Crystal; Case; Functional; Remark; ΔBE(Hf 4f7/2) vs. the substrate peak [eV]; Hf 4f7/2 initial-state shift vs. the substrate line [eV]; ΔBE_final(Hf 4f7/2) vs. substrate peak [eV]
HfO2(001) (monoclinic, fluorinated, bridging F: 7.6 nm⁻²); "surface Hf atom (bonded to 4 O, 2 F and H, and to C of the adsorbate; 1.0 Å below the adsorbate-free surface's top heavy atom) beside intact adsorbed ZnEt2, adsorbate coverage of 0.95 per nm²"; r2SCAN ΔSCF on r2SCAN+rVV10 geometries; "its lab check passed, but had no case like this; one of several forms of this termination; the surface is metastable, as it has a lower form; less sure for a transition metal in a compound"; 0.17; 0.08; 0.09